{"formula": "SnZrTiC", "sg": "P-6m2", "xc": "PBEsol", "remark": "without LO-TO splitting", "highest optical phonon frequency at Γ [cm-1]": 590}
{"formula": "CuLuO2", "sg": "P6_3/mmc", "case": "biaxial ε_∥ = -0.5%, (10-10) plane", "xc": "r2SCAN", "remark": "without LO-TO splitting", "highest optical phonon frequency at Γ [cm-1]": 753}